Calculated properties

crystal & symmetry & case & functional & remark & result \\
\hline
Y3LuO6 & R3 & +1.2% biaxial strain in the (0001) plane & PBE & - & out-of-plane strain normal to (0001) -1.142 % \\
NbMo$_{3}$Se$_{8}$ & Pmm2 & -2.25% equibiaxial strain in (001) & vdW-DF2 & - & calculated bandgap energy 0.0 eV \\
P-aurous bromide & - & +2% axial strain along [100] at fixed cross-section & HSE06@PBE & - & calculated E$_{g}$^dir 2.459 eV \\
In$_{2}$GaPSb$_{2}$ & P3m1 & - & HSE06 & - & calculated bandgap energy 0.0 eV \\
KInOSe & Pmm2 & [100] axis strained uniaxially by -2.4% & MACE-MPA-0 (machine-learned potential) & - & E(ε) − E(0) 2.839 meV atom⁻¹; applied uniaxial stress (σ > 0 for tension) -1.429 GPa \\
Lu$_{2}$Ge$_{2}$O$_{5}$ & P$\bar{3}$m1 & - & PBEsol & - & m$_{e}$* 0.34 mₑ \\
LuScTi$_{2}$O$_{7}$ & C2/c & - & PBE & doubtful & m$_{e}$* 4.14 mₑ \\
AgNiCrF₆ & C2/c & - & PBE+U & - & magnetic moment per atom 0.0 μB per atom \\